Formula	Symmetry	Method	Result
Sc8RuSn2	Immm	r²SCAN	modulus of rigidity 41.2 GPa; modulus of elasticity in tension 104 GPa; transverse contraction ratio 0.27; mass density 4.73 g/cm3; hydrostatic bulk modulus 74.0 GPa; A$_{U}$ 0.08
In2(HPO3)3	P63/m	r²SCAN	stiffness matrix element C$_{11}$ 24.9 GPa; stiffness matrix element C$_{12}$ 10.3 GPa; stiffness matrix element C$_{13}$ 11.9 GPa; stiffness matrix element C$_{33}$ 92.9 GPa; stiffness matrix element C$_{44}$ 18.6 GPa